Simulation summary

We ran rVV10 on PbCdS2 (space group P-6m2, No. 187) (on the lattice of PbZnS2) and found that its density of electronic states g(E) within roughly 0.2 eV on either side of the Fermi level is 0.546 states/eV per atom.

We ran PBE on Cr2MnP3 (space group P-3m1) (on the lattice of Cr2MnAs3) and found that its magnetization M is 1.23 μB per atom.

We ran PBE on Li2SrSnS4 (space group I-42m) and found that its harmonic mean of the directional hole effective masses is 0.897 m_0.

When CaMg2Sb2 (space group P-3m1, No. 164) is calculated with PET-OMat-S (machine-learned potential), the B_0 is 40 GPa.

We ran PET-OMat-S (machine-learned potential) on VMnAg5 (space group Cm, No. 8) (remark: not the ground state) and found that its lowest Γ-point phonon frequency excluding acoustic modes (imaginary reported as negative) is 76.73 cm-1.

When YNbO4 (space group P21) (-3% biaxial strain in the (001) plane, other dimensions held) is calculated with TPSS, the harmonic mean of the directional hole effective masses is 2.361 m_0, the strain energy is 29.94 meV per atom and the avg. in-plane stress (+ = tension) is -13.54 GPa.

We ran PBE+U on Na8Ni5O10 (space group Cm, No. 8) and found that its volume is 13.3 A^3/atom.

When LiBiTe2 (space group R3m, No. 160) is calculated with PBEsol, the harmonic mean of the directional hole effective masses is 0.285 m_0.

When NiZnInAs (space group P3m1, No. 156) is calculated with LDA (remark: doubtful: it includes the strain energy of another functional's geometry), the ΔE_f is -0.11 eV atom⁻¹.

When WSiC2 (space group Pmn21, No. 31) (+1.5% biaxial strain in the (010) plane) is calculated with PBEsol, the maximum first-shell bond length around carbon is 2.106 Å and the (010) out-of-plane strain is -1.324 %.

We ran PBE on LiFeF4 (space group I41/amd, No. 141) (at 2.5 GPa) (remark: not the ground state; doubtful) and found that its harmonic mean of the directional hole effective masses is 2.571 m_0.

When ordered Ta0.5Nb0.5Se4 (space group P422, No. 89) is calculated with LDA, the density of electronic states g(E) within roughly 0.2 eV on either side of the Fermi level is 0.259 states/eV per atom.